DFT results

crystal	space group	theory	mean distance from the Pb site to its 4 nearest neighbours [Å]
PbSi5	C2/m	r2SCAN	2.630
Cd₂Pb₂BiAs₃	C2	r2SCAN	2.802
NaLiZnPbSe₄	Pc	r2SCAN	2.650
Pb₃Hg₂Se₃Te₂	Cm	PBEsol	3.041
PbHg₃TeSe₃	Cm	r2SCAN	3.031
Pb₂Nb₂O₇	C2/m	r2SCAN	2.403
PbSbO₂F	P2₁/m	rVV10	2.484
strontium orthoplumbate	P2₁/m	r2SCAN	2.071